Computed values

Formula & Space group & System & Method & Remark & Highest zone-center phonon [cm-1] \\
\hline
RbLiSnCl$_6$ & #149 & P = 4 GPa & PBEsol & without LO-TO splitting & 355 \\